First-principles data

Calculations on a surface Ni atom (bonded to 6 Si, and to Ti of the adsorbate; 1.2 Å below the adsorbate-free surface's top heavy atom; one of 2 alike) beside reacted TiCl4 (split into Cl3Ti (on Ni and Si) and Cl (on Si)) on clean NiSi(010) surface (indexed in Pnma with b as the shortest axis) (coverage 0.89 per nm²) with r2SCAN+rVV10 (remark: the thin slab distorts; the surface is metastable, as it has a lower form; other products may be lower) yield a shortest bond length Ni-Si of 2.35 Å, a longest bond length Ni-Si of 2.64 Å and a bond length Ni-Ti (to the adsorbate) of 2.77 Å.